| Formula | Symmetry | Case | Theory | Result |
|---|---|---|---|---|
| BaSrTi2O6 | P4/mmm | 2:2 superlattice | DFT (PBEsol) | density 5.652 g/cm³; nearest-neighbor distance averaged over all atoms 2.122 Å; lattice parameter along the a axis 3.941 Å; c-axis length 15.76 Å; average distance d_avg from Ba to the 12 nearest atoms 2.812 Å; average distance d_avg from Sr to the 12 nearest atoms 2.762 Å |
| Ga3SbPAs | Pmm2 | 1 + 1 superlattice | DFT (PBEsol) | density 5.125 g/cm³; nearest-neighbor distance averaged over all atoms 2.456 Å; lattice parameter along the a axis 4.057 Å; unit-cell parameter b 4.058 Å; c-axis length 17.19 Å; average distance d_avg from P to the 4 nearest atoms 2.407 Å |